## Zn3Sc2N4 [P63/mmc, hexagonal], v_N^{0}
DFT-r2SCAN results
change in total cell magnetization due to one vacancy: 1 μ_B

## In2AlN3 [Imm2, orthorhombic], v_N^{0}, N-rich growth conditions
r2SCAN+rVV10 results
formation enthalpy: 1.63 eV

## InAl2As3 [Cmc21], carriers: holes
DFT-HSE06 results
hole mass mh along the lowest-mass direction with the HSE06 hybrid functional: 0.46 m_e
HSE06 hole effective mass along the heaviest direction: 1.08 m_e
assured HSE06 hole DOS effective mass: 0.49 m_e
hole Fermi surface complexity factor (HSE06): 0.8
assured valence-band Fermi surface complexity factor Nv*K* from HSE06: 0.8
minimum same-k energy spacing between the topmost valence band and the next near the valence band maximum in HSE06: 0.07 eV

## FeNbO4 [C2/m, monoclinic]
r2SCAN+U results
B0: 177 GPa

## Cs2Ta2Te3Se3 [C2, monoclinic]
r2SCAN+rVV10 results
atomic volume: 33.2 Å^3/atom

## GaTaN2 [P63/mmc, hexagonal], H_i
DFT-r2SCAN results
V(host + one H atom) − V(host): 4.5 Å³

## LiEuAs [Pnma, orthorhombic]
DFT-r2SCAN results
maximum local magnetic moment: 6.86 μ_B
μ0M: 1.24 T
abs(P(EF)): 100 %
energy of the lowest non-ferromagnetic order relative to the ferromagnetic state: 15 meV per magnetic atom

## BaCa7Mn15BeP16 [P3m1, trigonal]
DFT-r2SCAN results
theoretical density: 3.67 g cm⁻³
decomposition energy (negative if stable): 36 meV/atom

## LaScS2 [R-3m, rhombohedral]
DFT-r2SCAN results
B0: 93 GPa

## Zr3As (021) [Cmcm, orthorhombic]
DFT-r2SCAN results
surface energy per unit area: 1.80 J/m2

## InNHF [P21, monoclinic]
HSE06+D3 results
calculated minimum direct band gap: 2.76 eV
calculated fundamental gap including spin–orbit effects: 2.76 eV
theoretical density: 5.63 g cm⁻³
decomposition energy (negative if stable): 39 meV/atom

## LiMg2Cu3 [P63/mmc, hexagonal]
DFT-r2SCAN results
formation energy per atom: -0.10 eV per atom

## Na2PoO4 [Pbcn, orthorhombic]
DFT-r2SCAN results
formation energy per atom: -1.26 eV per atom

## Na2DyTcO6 (10-1) [P21/c, monoclinic]
DFT-r2SCAN results
surface energy per unit area: 0.89 J/m2

## Rh3In2P [P4132]
DFT-PBEsol results
theoretical density: 10.15 g cm⁻³
decomposition energy (negative if stable): 122 meV/atom
total DOS at the Fermi energy: 0.16 per eV per atom

## y-Y2Si2O7 (001)
DFT-r2SCAN results
ionization potential: 7.52 eV

## In8Ga6O21 [P63/m]
DFT-r2SCAN results
calculated band gap Eg: 2.09 eV

## CdZn3Sn4N8 [P1, triclinic]
r2SCAN+rVV10 results
theoretical density: 6.69 g cm⁻³
decomposition energy (negative if stable): 30 meV/atom
atomization energy per atom: 3.73 eV per atom

## Lu2TaC2Sb [P63/mmc, hexagonal]
DFT-r2SCAN results
theoretical density: 11.52 g cm⁻³
decomposition energy (negative if stable): 115 meV/atom
atomization energy per atom: 6.52 eV per atom
total DOS at the Fermi energy: 0.32 per eV per atom

## Zn4GeSiO8 [F-43m]
DFT-r2SCAN results
modulus of rigidity: 77 GPa
Young's modulus E: 205 GPa

## BaBPO5 [P3221]
r2SCAN+rVV10 results
formation energy per atom: -2.95 eV per atom

## ScTiPd2 [Fm-3m], (331) surface
DFT-r2SCAN results
WF: 3.51 eV

## Ca7PbO8 [Fm-3m, cubic]
DFT-r2SCAN results
magnetic moment per atom: 0.00 Bohr magnetons per atom

## NaAu3Hf2O6 [C2/m]
DFT-r2SCAN results
atomic volume: 14.6 Å^3/atom

## ZnMo2O7 [P-421m, tetragonal], spin-paired calculation
r2SCAN+U results
theoretical density: 3.93 g cm⁻³

## InAl3BN5 [P21, monoclinic]
DFT-HSE06 results
calculated band gap Eg: 4.46 eV

## Si9O17 [Immm, orthorhombic]
DFT-r2SCAN results
formation energy per atom: -2.92 eV per atom

## Na2BaMg(PO4)2 [P-3], interstitial Na
DFT-r2SCAN results
single-atom sodium binding energy in the host: -1.36 eV
intercalation voltage for one added Na atom: -1.36 V
V(host + one Na atom) − V(host): 53.2 Å³
Δμ_tot of the cell upon incorporation of a single Na atom: 0.85 μ_B

## BaLa2IrPdPt [Cmcm, orthorhombic]
r2SCAN+rVV10 results
atomic volume: 25.9 Å^3/atom

## LuBiO2 [R-3m, rhombohedral]
HSE06 with spin-orbit coupling results
calculated band gap Eg: 0.00 eV

## BeAl2C2 (10-10) [P-3m1, trigonal]
DFT-r2SCAN results
surface energy per unit area: 1.72 J/m2

## La3Zn22 [I41/amd, tetragonal]
r2SCAN+rVV10 results
theoretical density: 7.50 g cm⁻³
decomposition energy (negative if stable): -4 meV/atom
atomization energy per atom: 2.30 eV per atom
total DOS at the Fermi energy: 0.29 per eV per atom